Calculations on lanthanum in place of silicon close to where SiO2 meets the polar surfaces of the 4H polytype of SiC (3.0 Å into the amorphous SiO2 from interface 2, the C face, (000-1), of 4H-SiC against SiO2, at a site bonded to 1 C + 3 O) with HSE06 hybrid DFT (remark: one site in one model) yield a net spin moment (charge state +1) of 0.00 μB, a length of the La atom's shortest bond, to O (charge state +1) of 2.079 Å and an intrinsic atomic orbital (IAO) charge of the La atom (charge state +1) of 1.32 e.